r2SCAN+rVV10 predicts that Sb(SO$_4$)(OH)·H$_2$O [P2$_1$/c] has an electrons per atom (filled shells, S 3p) of 1.2, a band centre from the valence band top (filled shells, S 3p) of -6.28 eV, an electrons per atom (filled shells, O 2p) of 4.9 and a band centre from the valence band top (filled shells, O 2p) of -3.47 eV.